Calculated properties

When Ga in place of one Ru atom 2.1 Å below the Ru(0001) surface is calculated with RPBE on rescaled rev-vdW-DF2 geometries (remark: the same calculation in rev-vdW-DF2 missed its lab check on pure metals), the substitutional impurity formation energy (μ_Ga set by gaseous GaH₃ minus 3/2 H₂, μ_Ru by bulk solid Ru) is -1.27 eV and the solute segregation energy (zero at the corresponding site 4.2 Å deep, negative where this site is more stable) is -0.09 eV. We ran optB88-vdW//rev-vdW-DF2 on Al(Me-amd)(CH3)2 adsorbed on Rh(111) (Me-amd: N,N'-dimethylacetamidinate) (remark: the same calculation in rev-vdW-DF2 missed its lab check; some starts fell apart, so it may be short-lived) and found that its ΔE_ads (negative for stable adsorption) is -2.49 eV and its energy of formation from Al(s), CH₄(g), NH₃(g) and H₂(g) is 1.81 eV.